First-principles data

Crystal & Symmetry & System & Functional & Remark & Result \\
\hline
tetragonal MoSi$_{2}$ & I4/mmm, tetragonal & vacancy-mediated migration of manganese, replacing molybdenum, with a molybdenum-site vacancy as its partner & PBEsol on r²SCAN geometries & the same calculation in r2SCAN missed its lab check; may not be converged with the cell's size; an upper bound; a lower path may be missing & activation energy of diffusion at a fixed vacancy concentration 6.06 eV \\
Ge-I & - & pair made of a carbon substitutional and a nitrogen substitutional, at the measured lattice, charge -3, C1 symmetry, atom: the defect's C, with 1 N and 2 Ge as neighbours & r2SCAN & - & single-atom (Einstein) wavenumber (stiffest axis, with all other atoms held) 1212 cm-1; single-atom (Einstein) wavenumber (middle axis, with all other atoms held) 561 cm-1; single-atom (Einstein) wavenumber (softest axis, with all other atoms held) 389 cm-1 \\